Computed values

r2SCAN+rVV10 predicts that KInBr2 (space group R-3m, #166) has a formation enthalpy of -1.31 eV per atom.
DFT (PBE) predicts that cubic perovskite SrPdH3 has a formation enthalpy of -0.51 eV per atom.
DFT (PBE) predicts that Li2FeO4 (space group I-42d, #122) has a formation enthalpy of -1.48 eV per atom.
r2SCAN meta-GGA predicts that BaCuBi (space group P63/mmc, #194) has a formation enthalpy of -0.68 eV per atom.
r2SCAN meta-GGA gives Mg2AlSbO6 (space group R3) a formation enthalpy of -2.62 eV per atom.
DFT (PBE) gives Cr3Hf2Ta2O12 (space group C2/m) a formation enthalpy of -2.54 eV per atom.
r2SCAN meta-GGA predicts that YCo3 (space group Cmcm, #63) has a formation enthalpy of 0.06 eV per atom.
r2SCAN+U+rVV10 predicts that VBr2Cl (space group C2/m, #12) has a formation enthalpy of -1.19 eV per atom.
r2SCAN meta-GGA gives Tl2MnFe2S5 (space group Imm2, #44) a formation enthalpy of -0.62 eV per atom.
r2SCAN meta-GGA predicts that ScMgGe (space group P-62m, #189) has a formation enthalpy of -0.58 eV per atom.
r2SCAN meta-GGA gives CuBe4Al (space group F-43m, #216) a formation enthalpy of -0.09 eV per atom.
r2SCAN meta-GGA predicts that BaCuGe3 (space group I4mm, #107) has a formation enthalpy of -0.36 eV per atom.